First-principles data

With mBEEF, we obtain for Mn2CoGa in F-43m (+1.2% (001) biaxial strain) a density of states N(E) averaged over approximately EF ± 0.2 eV of 0.351 states/eV per atom, an average vF of 5.048 10⁵ m/s, a degree of spin polarisation around EF of 30.71 %, a highest spin moment of any atom of 3.643 Bohr magnetons, a total energy per atom referenced to zero strain of 1.354 meV per atom and a direction-averaged in-plane stress σip (positive for tension) of 0.707 GPa.
With MS0, we obtain for PdSe2 in Pnnm a density of states N(E) averaged over approximately EF ± 0.2 eV of 0.529 states/eV per atom.
Calculations on Sr4ZrPb3O12 in P-1 (+1.6% (010) biaxial strain) with CHGNet 0.3.0 (machine-learned potential) yield a mean atomic volume of 15.3 Å³ per atom.
Calculations on BaMgOPo in P63mc (+2% biaxial strain in the (0001) plane) with r²SCAN yield a total energy per atom referenced to zero strain of 5.942 meV per atom and a direction-averaged in-plane stress σip (positive for tension) of 1.629 GPa.
With GGA-PBEsol, we obtain for alpha-vanadia (+0.5% (001) biaxial strain) a static relative permittivity of 18.6. In the lab, unstrained V2O5 (Pmmn) shows a static permittivity of 13.8.
With LDA, we obtain for KRbLi2ZrTe4 in P2 a direction-averaged hole mass mh (harmonic mean) of 0.522 m_e and a mixing enthalpy with respect to C222 Rb2Li2ZrTe4 and C222 K2Li2ZrTe4 of 0.691 meV per atom.
Calculations on RbLi2SeCl in I4mm with HSE06 yield a computed band gap Eg of 3.83 eV.
Calculations on Zr3SnO8 in Immm with LDA yield a mean atomic volume of 12.2 Å³ per atom.
With LDA, we obtain for ReMoS3Te in P3m1 a mean atomic volume of 18.1 Å³ per atom.
Calculations on Sc2AgP2O in C2/m with HSE06 yield a density of states N(E) averaged over approximately EF ± 0.4 eV of 0.047 states/eV per atom.
With LDA, we obtain for YZn2Al2 in I4/mmm a bulk modulus K of 95 GPa.
With GGA-PBEsol, we obtain for Ti4GaSnN2 in P-6m2 (constrained to the Zr4GaSnN2 lattice) a density of states N(E) averaged over approximately EF ± 0.2 eV of 0.704 states/eV per atom.
With PBEsol+DMFT, we obtain for CsCl-type cobalt monosilicide in Pm-3m a computed band gap Eg of 0.00 eV.
With HSEsol+SOC, we obtain for spinel zinc orthosilicate a computed direct gap Eg,dir of 4.683 eV. Measurements on Zn2SiO4 (willemite, R-3) find a band gap of 5.4 eV.
Calculations on CaAgRhH6 in F-43m (under uniaxial strain of +0.75% in the [001] direction) with DD-r²SCANH yield a computed direct gap Eg,dir of 5.175 eV.
With rVV10, we obtain for GST-124 in R3m (+2% (0001) biaxial strain) a mean atomic volume of 34.0 Å³ per atom.
Calculations on Sr3CaCl8 in I4/mmm with GGA-PBEsol yield a ΔHf of -2.54 eV atom⁻¹.
With GGA-PBEsol, we obtain for V2HfWS8 in Pmm2 (constrained to the V2TiWS8 lattice) a density of states N(E) averaged over approximately EF ± 0.4 eV of 0.468 states/eV per atom, a degree of spin polarisation around EF of 14.55 % and a highest spin moment of any atom of 1.028 Bohr magnetons.
Calculations on Mg2ZnO3 in P2_1/m with HSE06 yield a computed direct gap Eg,dir of 5.036 eV.
Calculations on AgHg2ScSe3S in Cm with MS0 yield a computed band gap Eg of 0.88 eV.
With HSE06, we obtain for YPb2SbO6 in C2/m a computed direct gap Eg,dir of 3.519 eV.
Calculations on Hg4SSe2Te in C2/m with r²SCAN yield a computed band gap Eg of 0.00 eV.
Calculations on TiPdAl in P6_3/mmc with r²SCAN+SOC yield a mean atomic volume of 15.2 Å³ per atom.
With DD-r²SCANH, we obtain for Na3In3SeS5 in P31m (at a pressure of 1.5 GPa) a computed direct gap Eg,dir of 3.637 eV.